First-principles data

hexagonal Ba2CuAuSb2 in P-6m2, #187 / r2SCAN+rVV10 / average atomic basin volume of barium from Bader analysis: 27.7 Å³ / average atomic basin volume of copper from Bader analysis: 21.4 Å³ / average atomic basin volume of gold from Bader analysis: 29.5 Å³ / average atomic basin volume of antimony from Bader analysis: 36.3 Å³
Pb2GdAl3O8 in Pn-3m / DFT-r2SCAN / average atomic basin volume of lead from Bader analysis: 25.2 Å³ / average atomic basin volume of gadolinium from Bader analysis: 14.8 Å³ / average atomic basin volume of aluminum from Bader analysis: 3.5 Å³ / average atomic basin volume of oxygen from Bader analysis: 17.2 Å³
La2Mg3Rh2 in C2/m / DFT-r2SCAN / average atomic basin volume of lanthanum from Bader analysis: 25.4 Å³ / average atomic basin volume of magnesium from Bader analysis: 11.2 Å³ / average atomic basin volume of rhodium from Bader analysis: 38.1 Å³
MnVTe4 in P2/m / r2SCAN+rVV10 / average atomic basin volume of manganese from Bader analysis: 12.1 Å³ / average atomic basin volume of vanadium from Bader analysis: 11.5 Å³ / average atomic basin volume of tellurium from Bader analysis: 34.2 Å³
tetragonal Li5SbS in P4/mmm, #123 / DFT-r2SCAN / average atomic basin volume of lithium from Bader analysis: 3.8 Å³ / average atomic basin volume of antimony from Bader analysis: 57.0 Å³ / average atomic basin volume of sulfur from Bader analysis: 41.4 Å³
EuMg2Cu9 in P63/mmc / DFT-r2SCAN / average atomic basin volume of europium from Bader analysis: 17.8 Å³ / average atomic basin volume of magnesium from Bader analysis: 6.4 Å³ / average atomic basin volume of copper from Bader analysis: 16.0 Å³
trigonal Ba3In2SnBi6 in P-3m1, #164 / r2SCAN+rVV10 / average atomic basin volume of barium from Bader analysis: 30.3 Å³ / average atomic basin volume of indium from Bader analysis: 39.2 Å³ / average atomic basin volume of tin from Bader analysis: 28.1 Å³ / average atomic basin volume of bismuth from Bader analysis: 40.2 Å³
monoclinic Bi2AlTe2BrCl4 in C2/c, #15 / r2SCAN+rVV10 / average atomic basin volume of bismuth from Bader analysis: 26.4 Å³ / average atomic basin volume of aluminum from Bader analysis: 4.5 Å³ / average atomic basin volume of tellurium from Bader analysis: 38.6 Å³ / average atomic basin volume of bromine from Bader analysis: 31.9 Å³ / average atomic basin volume of chlorine from Bader analysis: 32.9 Å³